Al3Ru6NbTi2 (P-3m1), Ta on the Nb site, site fraction 1/4 / PBEsol / substitution energy: -0.30 eV
IrRuZrSc (F-43m), Hf on the Sc site, site fraction 1/8 / r2SCAN+SOC / substitution energy: 0.20 eV
BiAuRb2 (Cmcm), Pt on the Au site, site fraction 1/8 / r2SCAN / substitution energy: 0.81 eV
Si2C (I-4m2), As substituting for Si (next to 4 C), 1 in 20 / r2SCAN+SOC / substitution energy: 3.03 eV
Ga2YSb (P4/mmm), Al on the Sb site, site fraction 1/8 / r2SCAN-L / substitution energy: 0.11 eV
SnGe11 (P-4m2), Al substituting for Ge (site 1 of 6), 1 in 44 / PBEsol / substitution energy: 0.19 eV
ZrHf3Sc4N8 (R-3m), P on the N site (next to 2 Hf, 3 Sc and 1 Zr), site fraction 1/16 / r2SCAN+SOC (remark: doubtful: it includes the strain energy of another functional's geometry) / substitution energy: 3.55 eV
CuAu-ordered copper indium sulfide (P-4m2), Ru on the In site, site fraction 1/8 / r2SCAN+rVV10 / substitution energy: 2.30 eV
ordered Cd0.5Hg0.5Te (I-42d), Ga on the Cd site, site fraction 1/8 / r2SCAN-L (remark: doubtful: it includes the strain energy of another functional's geometry) / substitution energy: 0.64 eV
Ag3SbF12 (P-1), O on the F site (site 2 of 6), site fraction 1/24 / SevenNet-l3i5 (machine-learned potential) / substitution energy: 2.73 eV
Nb5Ba2O9 (P4/mmm), Na on the Ba site, site fraction 1/4 / MS-PBEl (remark: doubtful: it includes the strain energy of another functional's geometry) / substitution energy: 1.86 eV
potassium niobate (Pm), La on the K site, site fraction 1/6 / HSE06 (remark: doubtful: it includes the strain energy of another functional's geometry) / substitution energy: -3.06 eV
AlGa3Pt4La2 (P-4m2), Ca on the La site, site fraction 1/8 / r2SCAN / substitution energy: 0.62 eV
VMo2ZrS8 (Pmm2), Cl on the S site (next to 2 Mo and 1 V), site fraction 1/16 / HSE06+D3(BJ) (remark: doubtful: it includes the strain energy of another functional's geometry) / substitution energy: -0.32 eV
Mo2SSeTe2, Cl on the Se site in a sheet, site fraction 1/6 / LDA (remark: doubtful: it includes the strain energy of another functional's geometry) / substitution energy: 0.58 eV
manganese selenide (P4/nmm), Bi on the Mn site, site fraction 1/16 / rVV10 / substitution energy: 2.37 eV
B11 AgTi, Pb on the Ti site, site fraction 1/16 / mBEEF (remark: doubtful: it includes the strain energy of another functional's geometry) / substitution energy: 0.69 eV
orthorhombic lanthanum tantalate, Sc on the Ta site, site fraction 1/4 / PET-OMat-S (machine-learned potential) / substitution energy: 3.86 eV
Ni11PtFe2Mn2 (P2/m), Ru on the Fe site, site fraction 1/4 / PBEsol / substitution energy: 1.09 eV
hcp Ag (P63/mmc), Na substituting for Ag, 1 in 36 / mBEEF (remark: doubtful: it includes the strain energy of another functional's geometry) / substitution energy: -0.19 eV
Cu2C3S3 (P-1), Be on the S site (site 1 of 3), site fraction 1/12 / PET-OMat-S (machine-learned potential) / substitution energy: 1.68 eV
TlCs2Sb (Imm2), As on the Sb site, site fraction 1/9 / PET-OMat-S (machine-learned potential) / substitution energy: 0.14 eV
Mo5WTa (I4mm), Hf on the Mo site (site 1 of 5), site fraction 1/25 / r2SCAN / substitution energy: 0.80 eV
Pt3NbCa2Ge4 (C222), Al on the Ge site (site 3 of 3), site fraction 1/12 / PBEsol / substitution energy: 0.74 eV